Within r2SCAN+U+rVV10, Ni$_2$GeB$_2$O$_6$ (R$\bar{3}$, rhombohedral) is found to have a B 2p orbital occupancy per atom of 1.0, a normalized first moment of the occupied B 2p projected density of states about the VBM of -5.99 eV, an O 2p orbital occupancy per atom of 5.0 and a normalized first moment of the occupied O 2p projected density of states about the VBM of -4.42 eV.
Within DFT (r2SCAN), SbP2O7 (P21) is found to have an O 2p orbital occupancy per atom of 4.8 and a normalized first moment of the occupied O 2p projected density of states about the VBM of -5.16 eV.
Within r2SCAN+U+rVV10, VSn$_2$F$_8$ (C2/m, monoclinic) is found to have a F 2p orbital occupancy per atom of 5.6 and a normalized first moment of the occupied F 2p projected density of states about the VBM of -4.33 eV.
InGeTe$_3$ (P$\bar{3}$1m, trigonal) was studied in r2SCAN+rVV10, where its In 5s orbital occupancy per atom equals 1.1, its normalized first moment of the occupied In 5s projected density of states about the VBM equals -5.51 eV, its In 5p orbital occupancy per atom equals 1.8, its Ge 4s orbital occupancy per atom equals 1.4, its normalized first moment of the occupied Ge 4s projected density of states about the VBM equals -9.15 eV and its Ge 4p orbital occupancy per atom equals 2.5.
Within r2SCAN+U, TiCeKO$_4$ (P4/nmm, tetragonal) is found to have a K 3p orbital occupancy per atom of 5.9, a normalized first moment of the occupied K 3p projected density of states about the VBM of -14.62 eV, a Ce 5d orbital occupancy per atom of 1.2, a normalized first moment of the occupied Ce 5d projected density of states about the VBM of -4.85 eV, a Ce 4f orbital occupancy per atom of 1.2 and a normalized first moment of the occupied Ce 4f projected density of states about the VBM of -0.55 eV.
Ag$_2$Ba$_4$O (I4/mmm, tetragonal) was studied in DFT (r2SCAN), where its Ba 5p orbital occupancy per atom equals 5.9, its E$_F$-referenced center of mass of the occupied Ba 5p partial DOS equals -14.47 eV, its Ag 4d orbital occupancy per atom equals 9.9, its E$_F$-referenced center of mass of the occupied Ag 4d partial DOS equals -4.94 eV, its O 2p orbital occupancy per atom equals 5.3 and its E$_F$-referenced center of mass of the occupied O 2p partial DOS equals -3.73 eV.
Sr2Zn3Ga4Ge (P-4m2) was studied in DFT (r2SCAN), where its Zn 3d orbital occupancy per atom equals 9.9, its E$_F$-referenced center of mass of the occupied Zn 3d partial DOS equals -7.55 eV, its Ga 4s orbital occupancy per atom equals 1.4, its E$_F$-referenced center of mass of the occupied Ga 4s partial DOS equals -6.23 eV, its Ga 4p orbital occupancy per atom equals 2.8 and its E$_F$-referenced center of mass of the occupied Ga 4p partial DOS equals -2.77 eV.
Within DFT (r2SCAN), K$_3$AgS$_4$C$_4$N$_4$ (P2$_1$/c, monoclinic) is found to have a N 2p orbital occupancy per atom of 3.7, a normalized first moment of the occupied N 2p projected density of states about the VBM of -3.20 eV, a S 3p orbital occupancy per atom of 4.4 and a normalized first moment of the occupied S 3p projected density of states about the VBM of -2.36 eV.
Within DFT (r2SCAN), Na2Cu(CO3)(PO4) (P21/m) is found to have an O 2p orbital occupancy per atom of 4.9 and a normalized first moment of the occupied O 2p projected density of states about the VBM of -2.93 eV.
Within DFT (r2SCAN), MnPaO5 (C2/c) is found to have an O 2p orbital occupancy per atom of 4.6 and an E$_F$-referenced center of mass of the occupied O 2p partial DOS of -2.41 eV.
Within DFT (r2SCAN), Ir$_3$BaSi$_2$ (P6/mmm, hexagonal) is found to have a Ba 5p orbital occupancy per atom of 6.0, an E$_F$-referenced center of mass of the occupied Ba 5p partial DOS of -12.82 eV, an Ir 5d orbital occupancy per atom of 8.2, an E$_F$-referenced center of mass of the occupied Ir 5d partial DOS of -2.96 eV, a Si 3p orbital occupancy per atom of 2.8 and an E$_F$-referenced center of mass of the occupied Si 3p partial DOS of -4.54 eV.
Pt$_3$Ca$_2$Sb (R$\bar{3}$m, rhombohedral) was studied in DFT (r2SCAN), where its Pt 5d orbital occupancy per atom equals 9.2, its E$_F$-referenced center of mass of the occupied Pt 5d partial DOS equals -3.38 eV, its Sb 5s orbital occupancy per atom equals 1.6, its E$_F$-referenced center of mass of the occupied Sb 5s partial DOS equals -10.41 eV, its Sb 5p orbital occupancy per atom equals 3.7 and its E$_F$-referenced center of mass of the occupied Sb 5p partial DOS equals -4.45 eV.
Within r2SCAN+rVV10, W2MoTe2Se2S2 (P3m1) is found to have a W 5d orbital occupancy per atom of 5.1, a normalized first moment of the occupied W 5d projected density of states about the VBM of -3.39 eV, a Mo 4d orbital occupancy per atom of 5.2, a normalized first moment of the occupied Mo 4d projected density of states about the VBM of -3.36 eV, a Te 5s orbital occupancy per atom of 1.8 and a normalized first moment of the occupied Te 5s projected density of states about the VBM of -11.44 eV.
Within r2SCAN+rVV10, C6H5AgN2O2S (#14) is found to have an Ag 4d orbital occupancy per atom of 9.9, a normalized first moment of the occupied Ag 4d projected density of states about the VBM of -2.23 eV, a C 2p orbital occupancy per atom of 2.4, a normalized first moment of the occupied C 2p projected density of states about the VBM of -5.62 eV, an O 2p orbital occupancy per atom of 4.7 and a normalized first moment of the occupied O 2p projected density of states about the VBM of -3.15 eV.
Within r2SCAN+rVV10, C$_4$H$_{11}$NO$_2$S (Pmn2$_1$, orthorhombic) is found to have a N 2p orbital occupancy per atom of 4.3, a normalized first moment of the occupied N 2p projected density of states about the VBM of -3.99 eV, a S 3p orbital occupancy per atom of 1.7 and a normalized first moment of the occupied S 3p projected density of states about the VBM of -6.26 eV.
Within DFT (r2SCAN), Ni$_2$ThSi$_2$ (I4/mmm, tetragonal) is found to have a Th 6d orbital occupancy per atom of 3.0, an E$_F$-referenced center of mass of the occupied Th 6d partial DOS of -3.05 eV, a Th 5f orbital occupancy per atom of 0.5, an E$_F$-referenced center of mass of the occupied Th 5f partial DOS of -2.17 eV, a Ni 3d orbital occupancy per atom of 8.9 and an E$_F$-referenced center of mass of the occupied Ni 3d partial DOS of -2.22 eV.